We ran transition-state theory on HSE06-D3(BJ)//r2SCAN+rVV10 with a CCSD(T) cluster correction on the etch step (*O)2SiF2 + HF(g) + iPrOH(g) → (*O)SiF3 + *OH + CH3(CH(CH3)(OH))(g) (HF breaking the Si-O back bond, with iPrOH as the proton's relay; once the site has reacted with 1 HF) on amorphous SiO2 with 4.1 OH per nm² (at the Si that starts bonded to F at 1.57, F at 1.58, O at 1.60 and O at 1.61 Å, whose 1.61 Å bond breaks, 1.45 nm² cell) (remark: r2SCAN+rVV10 missed its lab check on barriers; one patch of a glass that a learned potential made; one site of one small amorphous model; the products lie above the transition state; the surface is metastable, as it has a lower form) and found that its log10 k (k in s⁻¹, reaction from the adsorbed state, 25 °C) is 1.4, its log10 k (k in s⁻¹, reaction from the adsorbed state, 250 °C) is 6.3 and its log10 k (k in s⁻¹, reaction from the adsorbed state, 600 °C) is 8.9.

When the reaction Si-N-H* + Si2Cl6 → Si-N-Si(SiCl3)Cl2* + HCl (next cycle's ligand exchange; following N-H* + SiCl4 → N-SiCl3* + HCl and then N-SiCl3* + NH3 → N-SiCl2(NH2)* + HCl and then N-SiCl2(NH2)* + NH3 → N-SiCl(NH2)2* + HCl and then N-SiCl(NH2)2* + NH3 → N-Si(NH2)3* + HCl; the grafted Si is bonded to one NH of the surface; SiCl3 = trichlorosilyl) on β-Si3N4(0001) with NH2 at 6.0 × 10¹⁴ cm⁻² and NH at 6.0 × 10¹⁴ cm⁻² (simulation box cross-sectional area: 1.50 nm2) is calculated with transition-state theory on r2SCAN+rVV10 (remark: this method missed its lab check on barriers; the products lie above the transition state), the base-10 logarithm of the forward reaction rate constant (s⁻¹) from the adsorbed complex at 100 °C is 10.9, the base-10 logarithm of the forward reaction rate constant (s⁻¹) from the adsorbed complex at 200 °C is 11.5, the base-10 logarithm of the forward reaction rate constant (s⁻¹) from the adsorbed complex at 300 °C is 11.9 and the base-10 logarithm of the forward reaction rate constant (s⁻¹) from the adsorbed complex at 400 °C is 12.2.

When the etch step (*Ge)GeF3 + HF(g) + HF(g) → *GeH + GeF4(g) + HF(g) (HF breaking the last Ge-Ge back bond, with a second HF as the proton's relay; once the site has reacted with 2 HF) on H-Ge(111) surface with each top Ge atom singly terminated (simulation box with 1.25 nm² in-plane area) is calculated with transition-state theory on HSE06-D3(BJ)//r2SCAN+rVV10 (remark: r2SCAN+rVV10 missed its lab check on barriers; other bonds change too), the log10 k (k in s⁻¹, reaction from the adsorbed state, 25 °C) is -26.1, the log10 k (k in s⁻¹, reaction from the adsorbed state, 250 °C) is -10.1 and the log10 k (k in s⁻¹, reaction from the adsorbed state, 600 °C) is -1.7.